We ran optB88-vdW on Bi2Cs3Br9 perovskite and found that its formation energy is -1.3 eV/atom. We ran DFT-PBEsol on L12 Au3Pd (space group Pm-3m) and found that its lattice constant a is 4.028 Å.